Simulation summary

Calculations on orthorhombic Na₃WO₃N (Pmn2₁, orthorhombic) with r2SCAN yield a m_h* (∥ c) of 5.5 m_e, a m_h* along a of 12 m_e and a hole effective mass along the b axis of 23 m_e.
Calculations on triclinic Cu₂MnBr₈ (copper manganese bromide) (P-1, triclinic) with r2SCAN+U+rVV10 yield a hole eff. mass (9° from [1−11]) of 1.1 m_e, a hole eff. mass (19° from [011]) of 10 m_e and a hole eff. mass (18° from [11−1]) of 15 m_e.